{"compound": "adsorbate-free Rh(111)", "system": "surface Rh atom (bonded to 9 Rh, and to Nb of the adsorbate; 0.1 Å above the adsorbate-free surface's top heavy atom) beside reacted NbCl5 (split into Cl4Nb (on Rh) and Cl (on Rh)), coverage 1.01 per nm²", "method": "RPBE ΔSCF on r²SCAN+rVV10 geometries", "remark": "its lab check passed, but had no case like this; other products may be lower", "Fermi-referenced Rh 3d5/2 XPS binding energy calibrated to a single measured peak [eV]": 307.30, "ΔBE(Rh 3d5/2) vs. the substrate peak [eV]": 0.08}